{"compound": "tetragonal Zr₂Ba₂O₅", "space_group": "No. 123", "method": "r2SCAN", "ΔE_f [eV per atom]": -3.29}
{"compound": "tetragonal CuSr₂LiO₄", "space_group": "No. 123", "method": "PBEsol", "mean atomic volume [Å³/atom]": 12.9}
{"compound": "rhombohedral CdZnCaSeO₆", "space_group": "No. 146", "method": "HSE06", "median energy of optical transitions [eV]": 11.27}
{"compound": "rhombohedral AuCu₃InDy", "space_group": "No. 160", "method": "MACE-MPA-0 (machine-learned potential)", "ΔE_f [eV per atom]": -0.35}
{"compound": "montroydite (HgO)", "space_group": "Pnma", "method": "HSE06+D3", "electron band mass [m0]": 1.32}
{"compound": "orthorhombic SnIn₅Ru₆", "space_group": "No. 65", "method": "PBEsol", "mean atomic volume [Å³/atom]": 16.2}
{"compound": "trigonal InAl₅As₄Bi₂", "space_group": "No. 156", "system": "on the lattice of InAl5As4Sb2", "method": "r2SCAN", "C44 [GPa]": 21.59, "Poisson's ratio from the Hill-averaged bulk and shear moduli": 0.319, "polycrystalline P-wave velocity [km/s]": 4.430, "polycrystalline shear wave velocity [km/s]": 2.284, "θ_D from the mean sound velocity [K]": 257.6}
{"compound": "NiAgPd2In2", "space_group": "P3m1", "system": "on the lattice of NiAgCu2In2", "method": "BLYP", "density of states within about 0.2 eV of the Fermi energy [states/eV per atom]": 0.454}